First-principles data

formula & symmetry & system & method & formation enthalpy [eV] \\
\hline
Mg$_2$Zn$_4$S$_5$Se & Cm & neutral S-site vacancy (site 1 of 5), 36-atom host supercell, chemical potentials taken from the elemental phases & PBEsol & 3.76 \\
ScAgZn2 & Fm-3m & neutral Sc vacancy, 32-atom cell, from the pure elements & r2SCAN & 1.29 \\
MgHf4Zr5 & P4/mmm & neutral Hf vacancy (site 2 of 2), 40-atom cell, from the pure elements & r2SCAN & 2.24 \\
SrRh$_2$Zn$_2$ & I4/mmm & neutral Rh-site vacancy (4-fold site), 30-atom host supercell, chemical potentials taken from the elemental phases & PET-MAD-S 1.6 (machine-learned potential) & 0.54 \\